Calculated properties

Within transition-state theory on HSE06-D3(BJ)//r²SCAN+rVV10, phenol adsorbed on a-SiO2 with an OH site density of 4.1 sites/nm² (cell footprint 1.45 nm², gas pressure set to 10 Pa) (remark: not checked against measurements; one patch of a glass that a learned potential made; the reference surface relaxed to a lower form; the slab has a lower form) is found to have a log10 of the equilibrium site occupancy (fraction of sites) by the intact molecule at 250 °C, neglecting reactions of -2.9.